V4PdS8 (I-4m2), neutral oxygen interstitial defect (O_i), 26-site supercell
functional: HISS
net spin moment of the cell: 8.68 μB
largest spin moment on one atom: 1.663 μB